At the r2SCAN+rVV10 level, In11RbSc12Se36Ta4 (space group P-6m2) shows a magnetic moment of 0.0 μB/atom.